DFT results

Compound; Symmetry; Case; Method; Remark; γ_surf [J m⁻²]
V3NiO; Cmcm; (010) face; r2SCAN; -; 2.0
ScTaFe4; P-6m2; (11-22) face; r2SCAN; -; 2.5
ZnIn10Al8SiP20; P1; (-212) surface, another cut; r²SCAN+rVV10; -; 1.0
Sc2Os; I4/mcm; (310) surface; r2SCAN; -; 1.6
Ge3Te4; R-3m; (0001) surface; r²SCAN+rVV10; -; 0.2
MgNi7Ge4O16; R-3m; (11-26) face; r2SCAN; -; 1.8
Ni3Ir13; Amm2; (031) face; r2SCAN; -; 2.5
Cs13LiMgGe16; P21/c; (001) surface; r2SCAN; perhaps lowered by a distortion; 0.2
Zn2GaPN4; I-4; (102) face; r2SCAN; -; 2.1
Cd4ZnO5; Cmc21; (150) face; r²SCAN+rVV10; -; 1.2
Ba3Sr3Lu2Ir2O12; R32; (21-31) surface; r2SCAN; may be polar; 1.2
Pb2Sc6N3S2; R-3m; (0001) face; r2SCAN; -; 0.4
Hf3Ti3Ru8Sn2; Pm-3m; (211) face; r²SCAN+rVV10; -; 2.9
MnAs (manganese monoarsenide); P63/mmc; (10-10) face; r2SCAN; -; 0.8
Ru2TaWO8; Imm2; (100) face; r2SCAN; -; 1.2
RbBaBiTeO6; F-43m; (100) face; r²SCAN+rVV10; may be polar; 1.1
BaAg2GeS4; I222; (010) face; r²SCAN+rVV10; perhaps lowered by a distortion; 0.5
IrGe4As3; P1; (11-2) surface; r²SCAN+rVV10; may be polar; 1.2
Ru3Ge; P63/mmc; (0001) surface; r2SCAN; perhaps lowered by a distortion; 1.7
Dy2Hf2O7; Fd-3m; (211) face; r2SCAN; -; 1.9
Zr4Pt5Sn4; P-43m; (100) face; r2SCAN; -; 1.6
Ba2Pd3Ag8Cd6; R-3m; (01-12) face; r2SCAN; -; 0.8
Mg7TeI12; R-3; (11-20) face; r²SCAN+rVV10; -; 0.2
Mg3Cd(O2)F6; R-3; (0001) face; r²SCAN+rVV10; -; 1.0